Task: estimate the LDA result for Ge1 Si2 in Imma (-0.5% strain applied along the [010] axis).
Answer: energy difference ΔE with respect to the unstrained lattice 0.254 meV per atom and uniaxial stress (+ tensile, − compressive) -0.776 GPa

Q: What does r2SCAN+rVV10 give for chalcopyrite AgFeSe2?
A: The magnetic moment per atom is 0.00 μ_B/atom.

Task: estimate the r2SCAN result for Pb2 Se3 Te1 Zn2 in C2.
Answer: electron band mass 0.45 m_e

Task: estimate the r2SCAN+SOC result for Ag1 As1 In2 Te2 in I-4m2.
Answer: V/N 32.1 Å3/atom

Q: What does PET-OMAD-S (machine-learned potential) give for Na2CuPS4 in I-4?
A: The formation energy is -0.70 eV atom⁻¹.

Task: estimate the MACE-MPA-0 (machine-learned potential) result for La2 S2 Te1 in Immm.
Answer: V/N 36.3 Å3/atom

Q: What does PBEsol give for Ir1 Rb1 Se2 in R-3m?
A: The electron band mass is 0.28 m_e.

Q: What does MS1 give for BaCaMg in I4mm (+2% biaxial strain in the (110) plane, other dimensions held)?
A: The electronic DOS in a window of about ±0.2 eV centered on the Fermi energy is 1.113 states/eV per atom, the mean carrier speed at the Fermi energy is 3.244 10⁵ m/s, the energy difference ΔE with respect to the unstrained lattice is 3.382 meV per atom and the average in-plane normal stress (+ tensile, − compressive) is 0.724 GPa.

Task: estimate the PET-OMat-S (machine-learned potential) result for Li2 S1 Se2 Si1 in Imm2.
Answer: formation energy -0.89 eV atom⁻¹

Q: What does WC give for Al2 Ga1 P3 in R3 (remark: doubtful: it includes the strain energy of another functional's geometry)?
A: The formation energy is -0.53 eV atom⁻¹.

Task: estimate the PBEsol+DMFT result for C2 Ta1 Ti3 in P-3m1.
Answer: computed E_g 0.00 eV

Task: estimate the r2SCAN result for Ca1 Mg5 Se6 in C2/m (P = 8 GPa).
Answer: static dielectric constant 12.4